| Crystal | Case | Theory | Remark | Principal titanium-47 hyperfine parameter closest to zero [MHz] | Principal titanium-47 hyperfine parameter of intermediate magnitude [MHz] | Principal value of A(⁴⁷Ti) with the largest magnitude [MHz] | Core contribution to A_iso(⁴⁷Ti) [MHz] |
|---|---|---|---|---|---|---|---|
| anatase titanium dioxide | nearest-neighbor Al_Ti–V_O pair, charge +2, spin 1/2, about C1 symmetry, nucleus: Ti with 6 O at 1.82 to 2.11 Å, 2.11 Å from the atom with the most spin | HSE | the defect's images may have set the spin's place | 2.40 | 2.86 | 2.95 | -0.98 |